When Bi substituting for Sb in Y4Sb3 (I-43d) (1 in 12) is calculated with HSE, the density of states within about 0.4 eV of the Fermi energy is 0.795 states/eV per atom.
When Ti3Pt3Ge2Si (P-62m) is calculated with r²SCAN, the mean atomic volume is 15.3 Å^3/atom.
When manganese(II) selenate (Cmcm, No. 63) is calculated with GGA-PBEsol, the magnetic moment per atom is 0.83 μB/atom.
When VCo5 (C2/m) is calculated with r²SCAN (remark: doubtful), the density of states within about 0.4 eV of the Fermi energy is 0.858 states/eV per atom, the spin polarisation near the Fermi level is -52.00 % and the largest atomic spin magnetic moment is 1.772 μB.
We ran PET-OMAD-S+D3(BJ) (machine-learned potential) on BeCd4S5 (I-4) and found that its E<sub>form</sub> is -0.75 eV per atom.
We ran r²SCAN on the point defect Ag<sub>Pd</sub> (site 2 of 3) in SrPd<sub>12</sub> (Immm, No. 71) (1 of 24 replaced) and found that its density of states within about 0.4 eV of the Fermi energy is 1.210 states/eV per atom.
We ran GGA-PBEsol on lanthanum orthoantimonate (C2/c, No. 15) (remark: doubtful) and found that its orientationally averaged effective hole mass (harmonic average) is 1.857 m0.
We ran r2SCAN-L on Sc2CrC2 (C2/m) and found that its density of states within about 0.4 eV of the Fermi energy is 0.603 states/eV per atom.
When the point defect Cd<sub>Al</sub> (site 2 of 2) in La<sub>12</sub>AgAl<sub>3</sub> (P4/mmm, No. 123) (1 of 6 replaced) is calculated with r²SCAN, the cell length a is 4.989 Å, the lattice constant c is 20.05 Å, the mean dopant–neighbour distance over the 12 closest atoms is 3.560 Å and the per-atom volume change ΔV/V<sub>0</sub> is 0.643 %.
We ran HISS+SOC on the (010) facet of Pb<sub>4</sub>SnS<sub>3</sub>Se<sub>2</sub> (Imm2, No. 44) (11.9-Å-thick slab) and found that its calculated E<sub>g</sub>^dir is 1.304 eV.
We ran GGA-PBEsol on Sc3BC3 (P4/mmm) and found that its E<sub>form</sub> is -0.58 eV per atom.
We ran HSEsol+SOC on the (110) surface of MgSc3Ir2 (P4/mmm) (4.4 Å film) and found that its WF is 3.59 eV.
When D019 Fe<sub>3</sub>Ga is calculated with PBEsol+DMFT, the maximum PM-phase persistent d-shell moment is 1.465 μB and the highest instantaneous on-site magnetic moment of the d electrons is 2.183 μB.
We ran r²SCAN on the point defect Ta<sub>Sc</sub> (site 3 of 3) in Sc<sub>5</sub>ZrRu<sub>6</sub> (C2/m, No. 12) (1 of 10 replaced) and found that its substitution energy is -0.73 eV.
When the point defect O<sub>N</sub> in In<sub>3</sub>Ga<sub>3</sub>N<sub>2</sub>As<sub>4</sub> (Cm, No. 8) (1 of 6 replaced) is calculated with r²SCAN, the cell length a is 6.763 Å, the b lattice parameter is 11.75 Å, the lattice constant c is 6.706 Å, the mean dopant–nearest-neighbour distance is 1.984 Å and the per-atom volume change ΔV/V<sub>0</sub> is 0.748 %.
When TiVO3 (P21/m) is calculated with PBEsol+DMFT, the maximum PM-phase persistent d-shell moment is 0.681 μB, the highest instantaneous on-site magnetic moment of the d electrons is 1.813 μB and the quasiparticle mass enhancement factor m*/m<sub>b</sub> is 2.184.